{"compound": "monoclinic Cl8In2Np", "space_group": "C2/m, #12", "method": "r2SCAN+rVV10", "formation energy [eV/atom]": -1.66}
{"compound": "hexagonal AgSnZr", "space_group": "P63mc, #186", "method": "r²SCAN", "states at the Fermi level per eV per atom of its element (Zr 4d)": 0.78, "states at the Fermi level per eV per atom of its element (Ag 4d)": 0.046, "states at the Fermi level per eV per atom of its element (Sn 5s)": 0.009, "states at the Fermi level per eV per atom of its element (Sn 5p)": 0.083}